We ran HSE on the (100) surface of FeNi5Ga2 [I4/mmm] (7.3 Å film) (remark: doubtful: it includes the strain energy of another functional's geometry) and found that its surface formation energy is 1.6 J/m2.
When the (010) surface plane of Ga3Ni2Ca3 [C2/m] (t_film = 10.2 Å) is calculated with MACE-MPA-0 (machine-learned potential), the surface formation energy is 1.0 J/m2.
When the (010) surface of LuYO4 [Cm] (5.4 Å film) is calculated with HSE, the surface formation energy is 1.5 J/m2.
When the (001) surface plane of NaHF2 [Pnnm] (t_film = 10.3 Å) is calculated with HSE, the surface formation energy is 0.3 J/m2.
When the (110) surface of PtIn5 [I4/mcm] (10.5 Å film) is calculated with HSE (remark: doubtful: it includes the strain energy of another functional's geometry), the surface formation energy is 0.6 J/m2.
We ran r²SCAN+rVV10 on the (10-10) surface plane of Al3RhSc3Si2 [P-62m] (t_film = 11.4 Å) and found that its surface formation energy is 1.7 J/m2.
We ran MACE-MPA-0 (machine-learned potential) on the (11-20) surface of RuCoCu2Al6 [P3m1] (4.1 Å film) and found that its surface formation energy is 1.4 J/m2.
We ran HSE03 on the (110) surface plane of AuPd2Hf2 [Cmcm] (t_film = 9.3 Å) (remark: doubtful: it includes the strain energy of another functional's geometry) and found that its surface formation energy is 1.8 J/m2.
When the (10-10) surface plane of Cu5Rh [R32] (t_film = 5.1 Å) is calculated with GGA-PBEsol, the surface formation energy is 2.1 J/m2.
We ran r²SCAN on the (010) surface plane of Hf2YCa3As6 [C2/m] (t_film = 11.9 Å) and found that its surface formation energy is 1.1 J/m2.
When the (110) surface plane of Ni2Co5Fe2Si [P4/mmm] (t_film = 6.9 Å) is calculated with BEEF-vdW (remark: doubtful: it includes the strain energy of another functional's geometry), the surface formation energy is 2.2 J/m2.
We ran GGA-PBEsol on the (001) surface plane of ZnLa2Ca [Immm] (t_film = 6.1 Å) and found that its surface formation energy is 1.1 J/m2.
When the (010) surface of BaAu2SnS4 [I222] (11.5 Å film) is calculated with r²SCAN+SOC (remark: doubtful: it includes the strain energy of another functional's geometry), the surface formation energy is 0.1 J/m2.
When the (10-10) surface plane of InCoSc3 [P6_3/mmc] (t_film = 5.9 Å) is calculated with HSE (remark: doubtful: it includes the strain energy of another functional's geometry), the surface formation energy is 1.1 J/m2.
We ran SevenNet-l3i5 (machine-learned potential) on the (010) surface plane of Ti2Zr2C3 [C2/m] (t_film = 8.1 Å) and found that its surface formation energy is 2.6 J/m2.
When the (10-10) surface plane of PbSe [P6_3/mmc] (t_film = 3.6 Å) is calculated with GGA-PBEsol, the surface formation energy is 0.5 J/m2.